## Bi4V2O11 in Cm
r2SCAN + SOC results
r2SCAN E_g w/ SOC: 2.57 eV

## La5RuTe2 in Pbam
r2SCAN+rVV10 results
La 5d PDOS at E_F (states/eV/La atom): 0.75
La 4f PDOS at E_F (states/eV/La atom): 0.092
Ru 4d PDOS at E_F (states/eV/Ru atom): 0.24
Te 5s PDOS at E_F (states/eV/Te atom): 0.005
Te 5p PDOS at E_F (states/eV/Te atom): 0.065

## Mg3In4Sn4 in C2/m
DFT-r2SCAN results
shear modulus: 16.4 GPa
modulus of elasticity: 43.8 GPa
Poisson ratio (ν): 0.34
calculated density: 5.98 g/cm³
B: 45.1 GPa
elastic anisotropy index Aᵁ: 1.4

## RbLaHgSe3 in Cmcm
r2SCAN+rVV10 results
average Bader volume of Rb: 28.6 Å^3
average Bader volume of La: 21.8 Å^3
average Bader volume of Hg: 24.9 Å^3
average Bader volume of Se: 37.5 Å^3